Calculated properties

optB88-vdW//r2SCAN+rVV10 run on a-Si3N4 with an areal density of 4.3 per nm² for NH2 and 4.3 per nm² for NH, reaction N-H* + MoO2(acac)2 → N-MoO2(acac)* + Hacac (MoO2(acac)2 = bis(acetylacetonato)dioxomolybdenum) at a full inhibitor layer of acetylacetone (enol) (bound by Hacac + NH2* → C5H7O2* + NH3; 3.4 per nm²), slab cell with a surface area of 1.16 nm² (remark: not checked against measurements; crowded by its periodic images; from a constrained structure, not a true saddle; its edge-sharing tetrahedra may be unusually reactive; one patch of a glass that a learned potential made; the slab has a lower form) finished: activation barrier from the adsorbed state = 4.76 eV
PBEsol run on amorphous SiO2 with 4.1 OH/nm², band of the scissor of CH2 bonded to C and N (mixed with the antisymmetric deformation of CH3 bonded to C; the lower in wavenumber of 2 such; one mode per cell) at the reacting site before the step O-H* + O-Hf(NEtMe)3* → (O)2Hf(NEtMe)2* + HNEtMe (earlier: Hf(NEtMe)4 binds at O-H and loses NEtMe as HNEtMe), A_cell = 1.5 nm² (remark: not checked against measurements; one small patch, and a learned potential made the glass) finished: IIR per cell (E ⊥ surface) = 0.2 km/mol
PBEsol run on Y–Ga co-doped polar o-phase Hf0.5Zr0.5O2 (Pca2_1) with Y on 6.25% and Ga on 6.25% of cation sites, compensated by vacancies on 3.12% of O sites, zero stress, single Hf14Zr14Y2Ga2O62 SQS, lowest-energy unconstrained switching path found, 32 f.u. reversed (remark: not checked against measurements) finished: ferroelectric switching barrier = 42.0 meV per formula unit
LDA run on polar orthorhombic ZrO2 with Ti substituting for 6.25% of the cations, ε_biax = +1%, (111) film, one Zr30Ti2O64 SQS, monodomain, axes: 1 long, 3 along P (P = 0 in fluorite) (remark: not checked against measurements) finished: stiffness tensor element c44 = 81 GPa, stiffness tensor element c55 = 74 GPa, stiffness tensor element c66 = 119 GPa